We ran LDA on C3 Co1 N2 P1 Sr3 [#6] (remark: doubtful: it includes the strain energy of another functional's geometry) and found that its excess enthalpy over a mechanical mixture of P63/m Sr₃CoC₃N₃ and P63/m Sr₃CoC₃P₃ is 17.31 meV per atom.